Simulation summary

According to rVV10, a neutral Ta-on-Hf antisite defect (Ta<sub>Hf</sub>) (site 2 of 2) in trigonal hafnium tantalum selenide Hf<sub>3</sub>TaSe<sub>8</sub> [P-3m1] (36-site supercell) has a DOS near E<sub>F</sub> (about ±0.4 eV) of 0.348 states/eV per atom.
According to HSEsol, a neutral Ru vacancy in CaRuB [P4/nmm] (24-atom cell) has a DOS near E<sub>F</sub> (about ±0.4 eV) of 0.410 states/eV per atom.
According to r2SCAN meta-GGA, the neutral Cr vacancy (V<sub>Cr</sub>) (next to 3 Cr, 5 Mo and 6 W) in trigonal intermetallic WMoCr [P3m1] (36-site supercell) has a DOS near E<sub>F</sub> (about ±0.4 eV) of 0.568 states/eV per atom.
At the HSE06+D3(BJ) level, a neutral Te-on-Se antisite defect (Te<sub>Se</sub>) (site 2 of 5) in trigonal Hf<sub>4</sub>SSe<sub>5</sub>Te<sub>2</sub> [P3m1] (36-site supercell) shows a DOS near E<sub>F</sub> (about ±0.4 eV) of 0.132 states/eV per atom.